Simulation summary

| compound | space group | system | functional | peak thermoelectric power factor per relaxation time at 300 K [×10¹⁰ W/(m K² s)] | peak thermoelectric power factor per relaxation time at 600 K [×10¹⁰ W/(m K² s)] | peak thermoelectric power factor per relaxation time at 900 K [×10¹⁰ W/(m K² s)] |
|---|---|---|---|---|---|---|
| Cs₂GeSe₄ | C2/m, monoclinic | holes | HSE06 + spin-orbit coupling | 8.7 | 16 | 19 |
| Bi₂ZnO₄ | C2/m, monoclinic | holes | r2SCAN + spin-orbit coupling | 4.6 | 20 | 37 |